According to r2SCAN+rVV10, Cs3Y3ZrSe8 (R-3m) has a CBM effective mass of 0.68 m₀.

According to r2SCAN+rVV10, C6H3Br3O2 (P212121) has a CBM effective mass of 1.00 m₀.

At the r²SCAN level, cubic perovskite RbZnF3 (Pm-3m) shows a CBM effective mass of 0.45 m₀.

At the r2SCAN+rVV10 level, MnSn2Se3 (Pnma) shows a CBM effective mass of 0.32 m₀.